DFT results

## Al7N2P5 (I-4m2), on the lattice of Ga7N2P5
HSE results
theoretical lowest direct band-gap energy E_dir: 1.698 eV
median energy of optical transitions: 6.003 eV

## Sn3Si5C6Ge2 (P3m1), +0.8% biaxial strain in the (0001) plane
r2SCAN+rVV10 results
theoretical bandgap: 0.0 eV

## Pb2ZrTiO6 (P4/mmm)
mBJ results
harmonic mean of the directional hole effective masses: 0.553 m0

## Mo4AuGeC2 (P-6m2)
r2SCAN+SOC results
average volume per atom: 14 Å^3/atom

## Ga2TeSe (P-6m2)
DFT-LDA results
average volume per atom: 26 Å^3/atom

## D022 NbAl3 (I4/mmm), +2.25% shear strain between [100] and [001]
r²SCAN results
average DOS within approximately ±0.2 eV of the Fermi level: 0.147 states/eV per atom
E(ε) − E(0): 2.871 meV per atom
shear stress: 2.598 GPa

## RuCo4Ni3 (C2/m)
SevenNet-l3i5 (machine-learned potential) results
B0: 226 GPa

## NiPt3O8 (P-3m1), +1.5% biaxial strain in the (0001) plane
r2SCAN+rVV10 results
εzz (z normal to the (0001) plane): -1.949 %

## KTiSe2 (C2/c), on the lattice of RbTiSe2
r²SCAN results
remark: doubtful
harmonic mean of the directional hole effective masses: 3.648 m0

## In4Al2P3As3 (P3m1)
PET-MAD-S 1.6 (machine-learned potential) results
formation energy per atom: -0.4 eV atom⁻¹

## HfMo3S6Te2 (P3m1)
rev-vdW-DF2 results
average DOS within approximately ±0.4 eV of the Fermi level: 0.198 states/eV per atom

## InMoIr2 (P4/mmm)
r²SCAN results
average volume per atom: 16 Å^3/atom

## AgAu2InSb2 (P-4m2)
SevenNet-0 (machine-learned potential) results
remark: doubtful: it relaxed to a cell whose proportions differ from the given one's by over 8%
average volume per atom: 25 Å^3/atom

## HfTiVTa2C5 (Pm)
TM results
theoretical bandgap: 0.0 eV

## In2GaP2As (Imm2)
PET-OMat-S (machine-learned potential) results
average volume per atom: 26 Å^3/atom

## Ir4CuNi3 (Amm2)
r²SCAN results
average volume per atom: 13 Å^3/atom